HSE06 predicts that B at the C position adjacent to interstitial F in 4H-carborundum (4H polytype, charge +1, spin 1/2, on the quasi-cubic site of C, about Cs symmetry, nucleus: B with 1 F at 1.43 Å and 3 Si at 1.92 to 2.08 Å, part of the defect and with the most spin) has a boron-11 quadrupole coupling constant (QCC) of -3.61 MHz, a ηQ of 0.64, a net spin within the atom's Voronoi cell of 0.375 electrons, a s-orbital spin population in the atom's PAW sphere of 0.012 electrons and a site-projected net spin of p character (PAW sphere) of 0.218 electrons.

ωB97X-D3(BJ) predicts that an intermediate formed when HfI4 undergoes gas-phase ligand exchange with AlCl3 to yield HfClI3 and AlCl2I (singlet state, after bond formation but before bond cleavage) has an Al-I internuclear distance for the bond formed in going from reactants to products of 2.51 Å and a Mayer bond order of the new Al–I bond made by the reaction of 0.87.

rev-vdW-DF2 gives the band of the C-C stretch of CH3 bonded to C (mixed with the rock of CH3 bonded to C; 2 modes per cell) at the reacting site after the step O-H* + Mo(NtBu)2(NMe2)2 → O-Mo(NtBu)2(NMe2)* + HNMe2 on α-cristobalite SiO2(101) with 4.9 single silanols per nm² (1.6 nm² cell) (remark: the product may have lower forms) a ⟨d⟩ of the stretching bonds of 1.538 Å.

r2SCAN+rVV10 predicts that a freestanding (111)-oriented ZrO2 thin film 3 cation layers thick, cut from the ferroelectric orthorhombic Pca2_1 phase (polar along c, 1×2 lateral cell, O²⁻ excess on the positive face and equal deficit on the negative face, each 1 per 92 Å²) (remark: not checked against measurements) has a σ_surf along the 7.17 Å cell vector (tension-positive convention) of 3.88 N/m, a surface stress perpendicular to the 7.17 Å cell edge (tensile positive) of 3.32 N/m and an absolute in-plane shear surface stress parallel to the 7.17 Å cell edge of 0.62 N/m.

r2SCAN-D4/SMD//B3LYP-D4 gives the aqueous reaction C6H15FSi4 (SMILES F[Si]12C[SiH]3C[SiH](C[SiH](C3)C1)C2) + H2O → C6H17FOSi4 (SMILES C[SiH]1C[SiH]2C[SiH](C1)C[Si](O)(F)C2) (1 mol dm⁻³ in pure water, undissociated forms, no explicit solvent) (remark: checked against only a few measurements) a change in Gibbs energy on reaction at 25 °C of -65.1 kJ mol⁻¹.

r2SCAN ΔSCF predicts that a substitutional Sn dopant adjacent to a substitutional Zn dopant in diamond cubic elemental silicon (space group Fd-3m, cubic) (charge -2, atom: Si with 1 Zn at 2.31 Å and 3 Si at 2.33 to 2.34 Å, 2.3 Å from the defect) (remark: such values missed their lab check; one k-point can split like atoms by about 0.3 eV; the frozen core may make Si's shifts 10 to 20% too large) has a Si 2p core-level binding energy shift from the defect-free crystal of -1.28 eV, an initial-state contribution to the Si 2p core-level shift relative to the perfect crystal of -1.26 eV and a core-hole screening component of the silicon 2p XPS chemical shift vs. the defect-free crystal of -0.02 eV.

r2SCAN-D4//ωB97X-D3(BJ) predicts that the gas-phase oxidative addition Ir(acac)(cod) + HCl → IrH(acac)(cod)Cl (acac: acetylacetonate, cod: 1,5-cyclooctadiene) (remark: the same calculation in ωB97M-V missed its lab check on activation energies) has an enthalpic barrier at 298 K from infinitely separated reactants along the singlet reaction path of 7.9 kJ mol⁻¹.

harmonic transition-state theory on RPBE//rev-vdW-DF2 predicts that *(CH3)3CN → *CH3C(CH2)(CH3)N + *H on t-MoSi2(112) (tetragonal phase, Si-terminated) has a log10 of the forward rate constant in s⁻¹ at 200 °C of -5.4, a log10 of the forward rate constant in s⁻¹ at 300 °C of -2.2 and a log10 of the forward rate constant in s⁻¹ at 400 °C of 0.0.

r2SCAN-D4//ωB97X-D3(BJ) gives the gas-phase dissociative electron attachment e⁻ + GeMe3(NEtMe) → GeMe2(NEtMe) + CH3⁻ (remark: not checked against measurements) a thermodynamic threshold (T = 0 K) of 3.08 eV.

PBE0-D3(BJ) gives the gas-phase reaction Ga(tBu)Cl2 → GaHCl2 + Me2C=CH2 (remark: the same calculation in ωB97M-V missed its lab check) a HTS − H_reactants at 298 K, single step of 191.6 kJ mol⁻¹ and a ΔS^‡ for one step at 298 K, 1 bar of -16 J/(mol K).

r2SCAN gives a freestanding 3-nm-thick (010)-oriented thin film of NiSi (nickel monosilicide) (space group Pnma, orthorhombic) (thickness 18 ML, temperature 300 K, current direction [001]) (remark: not checked against measurements) a ballistic conductance per unit width of 16.1 G₀/nm, a ballistic conductance normalised to cross-sectional area of 0.416 ×10¹⁵ S/m², a conductance per unit cross section relative to bulk in the ballistic limit of 0.829 and a conductivity relative to bulk at the same constant relaxation time of 0.593.

r2SCAN+rVV10 predicts that the band of the N-H stretch of hydrogen-bonded NH bonded to two Si (one mode per cell) at the reacting site after the step N-H* + SiH3(NiPr2) → N-SiH3* + HNiPr2 on β-Si3N4(0001) with 6.0 NH2 and 6.0 NH per nm² (1.5 nm² cell) (remark: such values missed their lab check in r2SCAN+rVV10; the product may have lower forms) has an ω_harm of 3401 cm-1 and a harmonic vibrational frequency upon H-to-D isotopic substitution of 2486 cm-1.